Simulation summary

Within HSE06 on r²SCAN geometries, an O atom (of a hydroxyl; neighbours In at 2.22 Å (which has 5 O), In at 2.30 Å (5 O), In at 2.44 Å (6 O); H at 0.975 Å; 0.98 Å from the defect) at two interstitial H from a split H2 (charge 0; as one H on metal and a hydroxyl; the metals nearest to either H are Zn at 1.7 Å, In at 2.1 Å, In at 2.6 Å, In at 2.8 Å and In at 2.9 Å) in amorphous indium zinc oxide with an atomic In:Zn ratio of 2:1 (remark: such values missed their lab check; a learned potential made the glass) is found to have a ¹⁷O QCC (C_Q) of -5.20 MHz and an electric-field-gradient (EFG) asymmetry η of 0.40.

The reaction Al-N + CH3OH → Al-OCH3 + H-N of one molecule with one Al-N bond in amorphous AlN (at one 1.89 Å bond picked as typical, with the attacked Al bonded to 4 N, and the leaving N to 4 Al at angles of 100°, 121° and 122° to the bond) was studied in r²SCAN+rVV10 (remark: a learned potential made the glass; other bonds change too; the molecule falls apart with no barrier; the attacked bond doesn't fully break), where its ZPVE contribution to the reaction energy ΔEr (w.r.t. the gas-phase reactant and guest-free glass) equals 0.14 eV.

Within HSE06 on r²SCAN geometries, a Zn atom (bonded to 5 O; 3.13 Å from the defect) at interstitial H (charge +1; as a hydroxyl; nearest metals Ga at 2.4 Å, Ga at 2.4 Å, Ga at 2.6 Å, Zn at 2.7 Å and Zn at 3.1 Å) in amorphous gallium zinc oxide with an atomic Ga:Zn ratio of 5:1 (remark: such values missed their lab check; a learned potential made the glass) is found to have a ⁶⁷Zn C_Q of -27.5 MHz.

the dissociation of Ta(NH)I3* into TaNI3* and H* on N-terminated ε-TaN(10-11) was studied in harmonic transition-state theory on RPBE//rev-vdW-DF2 (remark: further bonds break past the saddle), where its 300 °C reverse rate constant per site at unit coverages, log10(k/s⁻¹) equals -11.9.

Within rev-vdW-DF2//r²SCAN+rVV10, the reaction O-H* + SiH(NMe2)3 → O-SiH(NMe2)2* + HNMe2 (first ligand exchange) on hydroxylated Al2O3(0001) (α phase) with 5.1 terminal OH and 5.1 bridging OH per square nanometre (1.37 nm² cell) (remark: r2SCAN+rVV10 missed its lab check on barriers; a lower path may exist) is found to have an energy barrier measured from the adsorbed state of 0.97 eV, a saddle-point energy relative to the separated reactants of 0.08 eV, an Ea,rev (from adsorbed products) of 1.45 eV and an Ea,overall incl. desorption (largest energy increase from any state to a later one) of 0.97 eV.

Interstitial Ir in β-Si3N4 [P63/m] (charge +1, spin 1, about S6 symmetry, nucleus: N with 3 Si at 1.76 Å and 1 Ir at 2.46 Å, 2.46 Å from the atom with the most spin, mean of 6 alike) was studied in PBEsol on HSE06 geometries, where its isotropic part of the nitrogen-14 hyperfine tensor equals 9.29 MHz, its ¹⁴N dipolar HFCC A_dip (A∥ = A_iso + 2A_dip) equals 2.18 MHz, its ¹⁴N NQCC equals -0.90 MHz and its site spin magnetisation (Voronoi-cell integration) equals 0.082 electrons.

Within r²SCAN+rVV10, one Ar atom in La2Si2O7 glass (at one cell's bottleneck, in a ring of 2 La, 2 Si and 4 O atoms, centred 1.89 Å from the nearest atom of the undisturbed glass, closest contact Ar to O 2.49 Å, at the transition state) (remark: a learned potential made the glass; bonds of the glass change) is found to have a highest harmonic vibrational wavenumber of the guest in the rigid glass of 310 cm^-1 and a 2nd highest harmonic frequency from the guest-only partial Hessian of 260 cm^-1.

An O atom (neighbours Zn at 1.86 Å (which has 4 O), Zn at 1.88 Å (4 O), Zn at 1.91 Å (4 O)) in amorphous gallium zinc oxide with an atomic Ga:Zn ratio of 1:2 (defect-free, quenched sample 5, 1 eV broadening, energy scale calibrated to ZnO's measured peak) was studied in LAK with a full core hole on r²SCAN geometries (remark: such values missed their lab check; a learned potential made the glass), where its E_peak (O K-edge XAS, peak 5 of 5) equals 546.4 eV.